DFT results

ordered Cs0.5K1.5H2SSe in P1; MS-B86bl; formation energy per atom -0.74 eV per atom
Al2As2BP in P3m1, zinc replacing aluminum (next to 3 As and 1 P), 1 in 8; PBEsol (remark: doubtful); substitution energy E_sub 0.71 eV
PuIn3 in Pm-3m, neutral In-on-Pu antisite, 32-atom cell; LDA; DOS within ~0.4 eV of EF 1.554 states/eV per atom; near-EF spin polarization 3.62 %; net magnetic moment of the simulation cell (spin only) 4.933 μB; highest spin magnetic moment among all atomic sites 5.213 μB
BaH4Ti in R-3m, (11-20)-oriented surface, 5.2 Å film; BLYP (remark: doubtful: it includes the strain energy of another functional's geometry); surface energy -0.16 J m⁻²